Computed values

crystal & space group & case & theory & remark & result \\
\hline
cubic Mo & Im$\bar{3}$m & cleavage along a (100) plane doped with Fe at Mo sites, 2.52 Fe per nm² or 1 per 4 primitive cells of the plane, neutral cell, cut between atomic planes 1.58 Å apart & RPBE on rescaled r²SCAN geometries & the same calculation in r2SCAN missed its lab check; may be of another magnetic state; not fully relaxed & E$_{seg}$ per Fe atom (bulk → relaxed cleavage surface, negative values weaken cohesion) -0.92 eV; relative change in relaxed cleavage energy compared with the pristine crystal -6.1 % \\
tetragonal MoSi$_2$ & I4/mmm & cleavage along a (001) plane doped with Fe at Mo sites, C11b structure, 2.44 Fe per nm² or 1 per 4 primitive cells of the plane, neutral cell, cut between atomic planes 1.33 Å apart, with Si outermost on both sides & PBEsol on rescaled r²SCAN geometries & not checked against measurements & E$_{seg}$ per Fe atom (bulk → relaxed cleavage surface, negative values weaken cohesion) -1.19 eV; relative change in relaxed cleavage energy compared with the pristine crystal -8.9 %; ideal work of separation to form two relaxed surfaces 4.81 J/m² \\